In$_{6}$ZrLi [P4/mmm]
functional: PBEsol
frequency of the lowest Γ-point optical mode (negative values denote imaginary frequencies): 62.04 cm-1
phonon-limited basal-plane resistivity at 300 K: 27.27 uOhm cm
phonon resistivity ρ$_{ph}$ parallel to c at T = 300 K: 22.48 uOhm cm
total EPC strength λ: 0.485
electron mean free path (EMFP) at 300 K: 6.583 nm

Mo$_{2}$Ti [Fmmm]
functional: vdW-DF2
frequency of the lowest Γ-point optical mode (negative values denote imaginary frequencies): 140.3 cm-1

Bi$_{2}$Mn$_{2}$Ba [I4/mmm]
functional: PBEsol
frequency of the lowest Γ-point optical mode (negative values denote imaginary frequencies): 45.40 cm-1

MgSc2GeO6 [P-3m1], +1.6% biaxial strain in the (0001) plane, other dimensions held
functional: SevenNet-l3i5 (machine-learned potential)
frequency of the lowest Γ-point optical mode (negative values denote imaginary frequencies): 40.17 cm-1